La₄Y₂OsCd₂ (space group Immm) by r2SCAN -> formation energy from the elements -0.22 eV per atom
Ca₂LaNbO₆ (space group P2₁) by r2SCAN -> formation energy from the elements -3.38 eV per atom
K₂BeF₄ (potassium fluoroberyllate) (space group F4̄3m) by HSE06 -> formation energy from the elements -2.92 eV per atom
TaNbSe (space group P4/nmm) by r2SCAN+rVV10 -> formation energy from the elements -0.62 eV per atom
BiTeClO2(TeO3) (space group Cm) by r2SCAN+rVV10 -> formation energy from the elements -1.18 eV per atom
Cu2B2S3 (space group C2/m) by PBE -> formation energy from the elements -0.21 eV per atom
Ti₃Re (space group Fm3̄m) by r2SCAN -> formation energy from the elements -0.23 eV per atom
Na2TiO3 (space group C2/c) by r2SCAN -> formation energy from the elements -2.55 eV per atom; vs observed: Na2TiO3 (phase not stated): formation enthalpy = -1591.2 kJ/mol (298 K)
Mn₂RuPt (space group I4/mmm) by PBE -> formation energy from the elements -0.23 eV per atom
Mn₃PtBe (space group R3m) by r2SCAN -> formation energy from the elements -0.34 eV per atom
Cs₃Co₂O₅ (space group P2₁) by r2SCAN+U -> formation energy from the elements -1.37 eV per atom
BaZnTl (space group P6₃/mmc) by r2SCAN -> formation energy from the elements -0.36 eV per atom
SrHI (strontium hydride iodide) (space group P4/nmm) by HSEsol -> formation energy from the elements -1.34 eV per atom
Mo₆Co₇ μ phase by PBE -> formation energy from the elements -0.03 eV per atom
NbTe₂ (niobium ditelluride) (space group R3̄m) by r2SCAN+rVV10 -> formation energy from the elements -0.51 eV per atom
TlBH₄ (thallium borohydride) (space group F4̄3m) by r2SCAN -> formation energy from the elements -0.08 eV per atom
NiPtAs (space group P6̄2m) by r2SCAN -> formation energy from the elements -0.07 eV per atom
Rb₄Fe₁₀O₁₇ (space group P1̄) by r2SCAN -> formation energy from the elements -1.69 eV per atom
KVWCl₆ (space group P6̄) by r2SCAN+U+rVV10 -> formation energy from the elements -1.49 eV per atom
NSF3 (space group Pnma) by r2SCAN+D4 -> formation energy from the elements -0.93 eV per atom
Ni2AlSi (space group Fm-3m) by r2SCAN -> formation energy from the elements -0.54 eV per atom
CoReCl₆ (space group P6̄) by r2SCAN+U+rVV10 -> formation energy from the elements -0.83 eV per atom
HgTe (mercuric telluride) (space group Pnma) by r2SCAN+rVV10 -> formation energy from the elements -0.09 eV per atom; vs observed: HgTe (F-43m): formation enthalpy = -33.89 kJ/mol
YAuH₂ (space group P3m1) by PBE -> formation energy from the elements -0.49 eV per atom
Eu3Mg2P2Br4 (space group P-3m1) by r2SCAN+rVV10 -> formation energy from the elements -1.76 eV per atom
Ta4PtB4 (space group Pmmn) by PBE -> formation energy from the elements -0.79 eV per atom
Ba₂PdBr₂ (space group P3̄m1) by optB86b-vdW -> formation energy from the elements -1.46 eV per atom
LiBiW₂O₈ (space group P2/c) by r2SCANh -> formation energy from the elements -2.14 eV per atom
TlHg₅Br₁₁ (space group C2/m) by r2SCAN+rVV10 -> formation energy from the elements -0.59 eV per atom
tetragonal germanium arsenide by r2SCAN+rVV10 -> formation energy from the elements 0.06 eV per atom
Mg₂Rh₄Sn₃ (space group R3̄m) by r2SCAN -> formation energy from the elements -0.61 eV per atom
TlCuThSe₃ (space group Cmcm) by HSE06 -> formation energy from the elements -1.25 eV per atom